First-principles data

At the MACE-MPA-0 (machine-learned potential) level, N3RuTa2 (P-6) (remark: without LO-TO splitting) shows a highest-frequency Γ mode without LO–TO splitting of 553 1/cm.
According to RPBE, Co2Ni2Cu (R-3m) (remark: doubtful: it includes the strain energy of another functional's geometry) has an E_form of 0.10 eV per atom.
According to PBEsol, SnGe2Se2Te (P-3m1) has a lattice parameter a of 4.104 Å, a cell length c of 10.06 Å, a density of 6.216 g/cm^3 and a mean nearest-neighbour distance of 2.861 Å.
According to LDA, Se2SnZn (P4/mmm) has an E_form of 0.01 eV per atom.
According to PBE, SnSi4 (Cm) (+1% biaxial strain in the (010) plane) (remark: doubtful: the gap is so narrow that the bands may be inverted) has a hole effective mass mh* harmonically averaged over directions of 0.175 m_e.
According to LDA, BaO6PbZr2 (Pmm2) (-1.5% uniaxial strain along [001]) has an atomic volume of 14.0 Å³/atom.
At the PBE level, Ge5SiSn2 (P3m1) shows a lattice parameter a of 4.209 Å, a cell length c of 13.78 Å, a density of 4.938 g/cm^3 and a mean nearest-neighbour distance of 2.522 Å.
According to MS2, CuPt-ordered Ga2PAs (R3m) has an E_form of -0.38 eV per atom.